Q: What does r2SCAN give for a Ni$_{3}$Ga$_{2}$Si$_{4}$(031) slab (space group No. 71) (spin-unpolarized)?
A: The surface formation energy is 1.3 J m⁻².

Q: What does r2SCAN give for a Ti$_{2}$RuIr$_{2}$GeSi(101) slab (space group No. 24) (remark: may be polar)?
A: The surface formation energy is 2.3 J m⁻².

Q: What does r2SCAN give for CsZr$_{14}$Ga$_{4}$Si$_{8}$Bi$_{2}$ (space group No. 71)?
A: The mass per unit volume is 6.58 g/cm³, the atomisation energy per atom is 5.45 eV per atom and the Fermi-level density of states is 0.38 per eV per atom.

Task: estimate the HSE06 result for Ra$_{4}$Sr$_{3}$O$_{2}$(O$_{2}$)$_{5}$ (space group No. 15).
Answer: formation energy -1.9 eV per atom

Q: What does r2SCAN give for the H interstitial in IrGa (space group No. 198)?
A: The E$_{bind}$ (single H interstitial) is -0.52 eV, the volume change on inserting one H atom is 3.1 Å3 and the total magnetic moment of the cell with one extra H atom relative to the pristine cell is 0.00 μB.

Q: What does r2SCAN, with faces that a learned potential relaxed and DFT didn't give for Sm2Ni2I (space group P63/mmc)?
A: The E$_{f}$ (5 nm NP, from slabs relaxed by MLIP, not DFT) is -0.587 eV per atom.

Q: What does r2SCAN+U give for CoTi$_{2}$O$_{2}$(PO$_{4}$)$_{2}$ (space group No. 14) (remark: the magnetic order is undecided)?
A: The magnetic moment per atom is 0.2 Bohr magnetons per atom.

Task: estimate the r2SCAN result for CaNiGe (space group Pnma).
Answer: mass per unit volume 5.33 g/cm³, formation energy ΔE$_{cp}$ relative to the most competing phases 47 meV/atom, atomisation energy per atom 4.08 eV per atom and Fermi-level density of states 0.63 per eV per atom